Compound, Symmetry, System, Theory, Surface energy [J/m²]
NiAgCu2, R3m, "(11-20) surface, 5.3 Å film", MACE-MPA-0 (machine-learned potential), 1.22